## Cu$_2$CdSiSeSTe$_2$ (space group P1)
rev-vdW-DF2 results
remark: doubtful: it includes the strain energy of another functional's geometry
energy of mixing ΔE$_{mix}$ (reference states: Cu$_2$CdSiS$_2$Te$_2$ and Cu$_2$CdSiSe$_2$Te$_2$, both in space group C2): 0.329 meV per atom